DFT (LDA) predicts that a (11-20) slab of Sc3GeS2 (P-3m1) (film thickness 3.7 Å) (remark: doubtful: it includes the strain energy of another functional's geometry) has a surface formation energy of 1.34 J m-2.
optPBE-vdW gives a (010) slab of Cd2Hg3STe4 (Cm) (film thickness 6.8 Å) (remark: doubtful: it includes the strain energy of another functional's geometry) a surface formation energy of 0.28 J m-2.
DFT (r2SCAN) gives a (11-20) slab of ZrCuSn (P6_3mc) (film thickness 4.4 Å) a surface formation energy of 1.37 J m-2.
r²SCAN+D3(BJ) gives a (10-10) slab of Mg3PtGa3Ge2 (P-62m) (film thickness 5.8 Å) a surface formation energy of 1.12 J m-2.
HSE12 gives a (110) slab of LiZrPtGa (F-43m) (film thickness 11.1 Å) (remark: doubtful: it includes the strain energy of another functional's geometry) a surface formation energy of 1.91 J m-2.
PET-OMAD-S+D3(BJ) (machine-learned potential) predicts that a (010) slab of Cu2CdGeS3Te (Cm) (film thickness 15.8 Å) has a surface formation energy of 0.83 J m-2.
hybrid DFT (HSE06) predicts that a (110) slab of TiTa2Nb2 (C2/m) (film thickness 13.0 Å) (remark: doubtful: it includes the strain energy of another functional's geometry) has a surface formation energy of 2.57 J m-2.
PET-MAD-S 1.6 (machine-learned potential) gives the (11-20) surface of RbGaPH (P3m1) (5.9 Å film) a surface formation energy of 0.45 J m-2.
hybrid DFT (HSE06) predicts that a (110) slab of RbK2H2F (I4/mmm) (film thickness 11.2 Å) has a surface formation energy of 0.14 J m-2.
PET-OMat-S (machine-learned potential) predicts that the (110) surface of Fe4PtNi (Pmmm) (8.3 Å film) has a surface formation energy of 1.94 J m-2.
EAM (force field) predicts that a (100) slab of Cu7Al3 (C2/m) (film thickness 19.2 Å) has a surface formation energy of 1.45 J m-2.
PET-MAD-S 1.6 (machine-learned potential) predicts that a (10-10) slab of Rh2Pd7 (P-31m) (film thickness 12.3 Å) has a surface formation energy of 2.06 J m-2.